Calculated properties

TaGa2Al [I4/mmm] by PET-OMAD-S (machine-learned potential) (remark: without LO-TO splitting) -> top optical phonon 330 cm-1
Mg2NiGa3 [Cmcm] by PBEsol (remark: without LO-TO splitting) -> top optical phonon 272 cm-1
PbCd2ZnSe4 [Cm] by PET-MAD-S 1.6 (machine-learned potential) (remark: without LO-TO splitting) -> top optical phonon 216 cm-1
Zr5Fe4Co [P4/mmm] by PBEsol (remark: without LO-TO splitting) -> top optical phonon 262 cm-1
AgGeSiP3 [Cm] by PBEsol (remark: without LO-TO splitting) -> top optical phonon 489 cm-1
TaNb5Mo6 [Immm] by MACE-MPA-0 (machine-learned potential) (remark: without LO-TO splitting) -> top optical phonon 245 cm-1
Ir2In5 [C2/c] by PBEsol (remark: without LO-TO splitting) -> top optical phonon 224 cm-1
V5Si [Cmmm] by MACE-MPA-0 (machine-learned potential) (remark: without LO-TO splitting) -> top optical phonon 287 cm-1
ZrWCoSi2 [I-4m2] by PBEsol (remark: without LO-TO splitting) -> top optical phonon 518 cm-1
La6GeTe5 [C2/m] by MACE-MPA-0 (machine-learned potential) (remark: without LO-TO splitting) -> top optical phonon 145 cm-1
RuPt4Pd3 [I4/mmm] by MACE-MPA-0 (machine-learned potential) (remark: without LO-TO splitting) -> top optical phonon 192 cm-1
La2WN4 [Fddd] by PET-MAD-S 1.6+D3(BJ) (machine-learned potential) (remark: without LO-TO splitting) -> top optical phonon 879 cm-1
Ag4Al5 [P-1] by PET-MAD-S 1.6 (machine-learned potential) (remark: without LO-TO splitting) -> top optical phonon 300 cm-1
Pb2SSe [Pmn21] by MACE-MPA-0 (machine-learned potential) (remark: without LO-TO splitting) -> top optical phonon 203 cm-1
BaAg2VS4 [I222] by PBEsol (remark: without LO-TO splitting) -> top optical phonon 420 cm-1
MgAuP [P3m1] by PBEsol (remark: without LO-TO splitting) -> top optical phonon 342 cm-1
Pd7SnP2 [Fmmm] by PET-OMat-S (machine-learned potential) (remark: without LO-TO splitting) -> top optical phonon 302 cm-1
YNbSn [P4/nmm] by MACE-MPA-0 (machine-learned potential) (remark: without LO-TO splitting) -> top optical phonon 168 cm-1
MnAg3Se4 [I-42m] by PBEsol (remark: without LO-TO splitting) -> top optical phonon 304 cm-1
CuTe2Se2 [C2/c] by PBEsol (remark: without LO-TO splitting) -> top optical phonon 206 cm-1
Rh2B [Pnnm] by PBEsol (remark: without LO-TO splitting) -> top optical phonon 621 cm-1
Sc4CoNi3 [P4/mmm] by r²SCAN (remark: doubtful; without LO-TO splitting) -> top optical phonon 303 cm-1
ScIrGa2 [P2_1/m] by PET-OMAD-S (machine-learned potential) (remark: without LO-TO splitting) -> top optical phonon 229 cm-1
Ba2Cu2Cd2S5 [C2/m] by PBEsol (remark: without LO-TO splitting) -> top optical phonon 298 cm-1